Computed values

formula; symmetry; case; functional; remark; result
Mg₂PdAuAl; C2/c, no. 15; -; OFR2; -; theoretical band gap 0.00 eV
Si₇C; Pm, no. 6; -; LDA (VWN); -; density of states within about 0.2 eV of the Fermi level 0.083 states/eV per atom
Y6InBiO2; Fm-3m; +0.5% uniaxial strain along [110]; PET-OMAD-S (machine-learned potential); -; lowest optical phonon at the zone centre (negative if imaginary) 82.53 cm⁻¹
CsHgSb; R3m; -; hybrid DFT (HSE06); doubtful: it includes the strain energy of another functional's geometry; energy of formation -0.39 eV/atom